Simulation summary

Q: What does DFT (r2SCAN) give for LiFeHfZrO6 in R3, rhombohedral?
A: The volume is 11.4 Å3/atom.

Task: estimate the DFT (r2SCAN) result for VGeO4 in I41md.
Answer: net magnetic moment μ 0.17 μ_B/atom

Task: estimate the EAM (force field) result for Cu8Co in I4/mmm.
Answer: minimum optical phonon frequency ω_min at the Γ point (imaginary modes negative) -64.27 cm⁻¹

Task: estimate the DD-r2SCANH result for helium in P6_3/mmc, hexagonal.
Answer: calculated lowest direct bandgap 28.76 eV